{"compound": "CoNiZr2", "space_group": "No. 11", "system": "biaxially strained by +0.5% in the (001) plane", "method": "DFT-r2SCAN", "lattice constant a [Å]": 5.252, "lattice constant b [Å]": 4.054, "lattice constant c [Å]": 6.461, "density [g/cm³]": 7.643, "mean distance to the nearest neighbour [Å]": 2.632, "shortest distance from Co to its first shell of neighbours [Å]": 2.623}